Mg2NCl in I-42d; HSE06; net moment 0.00 μB/atom
Ti3VB5O in Cmcm, no spin; r2SCAN; bulk modulus 261 GPa